DFT results

At the r2SCAN+U shifted to the HSE06 gap level, Ag4NiTeO6 [P-1] shows a calculated absorption onset relative to the band gap of 0.87 eV, a lowest photon energy with direct absorption coefficient α_dir ≥ 10 μm⁻¹ of 3.75 eV, a direct absorption coefficient at 589 nm of 0.55 per μm and a photovoltaic efficiency limit of a 0.5 μm film from direct optical transitions of 12.0 %. According to HSE06, gamma-ZrP (Zr(H2PO4)(PO4)·2H2O) has a calculated lowest direct bandgap of 6.54 eV and a calculated energy gap including spin-orbit interaction of 6.51 eV.